Simulation summary

Ti<sub>2</sub>Cd in P6<sub>3</sub>/mmc | DFT (r2SCAN) | c<sub>13</sub>: 40.57 GPa | c<sub>33</sub>: 222.4 GPa | c<sub>44</sub>: 39.62 GPa | highest spin magnetic moment among all atomic sites: 1.245 Bohr magnetons | Poisson's ratio from the Hill-averaged bulk and shear moduli: 0.286 | aggregate compressional wave velocity V<sub>P</sub>: 5.276 km/s
TaAu<sub>3</sub> in P-6m2 | DFT (r2SCAN) | c<sub>13</sub>: 129.1 GPa | c<sub>33</sub>: 243.3 GPa | c<sub>44</sub>: 32.06 GPa | Poisson's ratio from the Hill-averaged bulk and shear moduli: 0.405 | aggregate compressional wave velocity V<sub>P</sub>: 3.347 km/s | isotropic aggregate V<sub>S</sub>: 1.338 km/s
Ga<sub>4</sub>AlInN<sub>6</sub> in R3 | DFT-PBEsol | c<sub>13</sub>: 94.31 GPa | c<sub>33</sub>: 345.3 GPa | c<sub>44</sub>: 83.45 GPa | Poisson's ratio from the Hill-averaged bulk and shear moduli: 0.271 | empirical-model Hv: 14.65 GPa | aggregate compressional wave velocity V<sub>P</sub>: 7.229 km/s
CuGaSiTe<sub>4</sub> in I-4, using the CuInSiTe<sub>4</sub> cell parameters | DFT-PBEsol | c<sub>13</sub>: 20.92 GPa | c<sub>33</sub>: 40.72 GPa | c<sub>44</sub>: 25.90 GPa | Poisson's ratio from the Hill-averaged bulk and shear moduli: 0.217 | aggregate compressional wave velocity V<sub>P</sub>: 3.097 km/s | isotropic aggregate V<sub>S</sub>: 1.862 km/s
Mg4S2SeTe in P3m1 | DFT-PBEsol | c<sub>13</sub>: 36.26 GPa | c<sub>33</sub>: 65.49 GPa | c<sub>44</sub>: 12.97 GPa | Poisson's ratio from the Hill-averaged bulk and shear moduli: 0.363 | aggregate compressional wave velocity V<sub>P</sub>: 4.763 km/s | isotropic aggregate V<sub>S</sub>: 2.206 km/s
Ga<sub>2</sub>BP<sub>2</sub>As in I-4m2 | DFT (r2SCAN) | c<sub>13</sub>: 64.42 GPa | c<sub>33</sub>: 186.1 GPa | c<sub>44</sub>: 78.26 GPa | Poisson's ratio from the Hill-averaged bulk and shear moduli: 0.225 | empirical-model Hv: 10.18 GPa | aggregate compressional wave velocity V<sub>P</sub>: 6.538 km/s
VWS3Se in P3m1 | rVV10 | c<sub>13</sub>: 13.17 GPa | c<sub>33</sub>: 57.03 GPa | c<sub>44</sub>: 11.33 GPa | highest spin magnetic moment among all atomic sites: 0.806 Bohr magnetons | Poisson's ratio from the Hill-averaged bulk and shear moduli: 0.255
HfTiAg in I4mm | DFT (r2SCAN) | c<sub>13</sub>: 103.7 GPa | c<sub>33</sub>: 155.7 GPa | c<sub>44</sub>: 78.76 GPa | Poisson's ratio from the Hill-averaged bulk and shear moduli: 0.305 | aggregate compressional wave velocity V<sub>P</sub>: 4.439 km/s | isotropic aggregate V<sub>S</sub>: 2.353 km/s
ZnAs<sub>2</sub>Te in R3m | PBEsol+D3 | c<sub>13</sub>: 37.48 GPa | c<sub>33</sub>: 110.0 GPa | c<sub>44</sub>: 20.04 GPa | Poisson's ratio from the Hill-averaged bulk and shear moduli: 0.326
KTaO<sub>2</sub> in R3m | DFT-PBEsol | c<sub>13</sub>: 51.56 GPa | c<sub>33</sub>: 312.7 GPa | c<sub>44</sub>: 62.30 GPa | Poisson's ratio from the Hill-averaged bulk and shear moduli: 0.247 | aggregate compressional wave velocity V<sub>P</sub>: 5.821 km/s | isotropic aggregate V<sub>S</sub>: 3.375 km/s
Fe<sub>2</sub>GaC in P6<sub>3</sub>/mmc | DFT (r2SCAN) (remark: not the ground state) | c<sub>13</sub>: 127.5 GPa | c<sub>33</sub>: 300.3 GPa | c<sub>44</sub>: 81.18 GPa | highest spin magnetic moment among all atomic sites: 1.603 Bohr magnetons | Poisson's ratio from the Hill-averaged bulk and shear moduli: 0.300 | aggregate compressional wave velocity V<sub>P</sub>: 6.267 km/s
Ti<sub>2</sub>Mn<sub>2</sub>Ir<sub>2</sub>GaAl in P-4m2 | DFT (LDA) | c<sub>13</sub>: 182.1 GPa | c<sub>33</sub>: 354.5 GPa | c<sub>44</sub>: 131.1 GPa | highest spin magnetic moment among all atomic sites: 0.957 Bohr magnetons | spin-orbit-induced magnetic anisotropy energy (positive for an easy axis): 0.001 meV per atom | magnetocrystalline anisotropy energy density (positive for an easy axis): 0.017 MJ/m³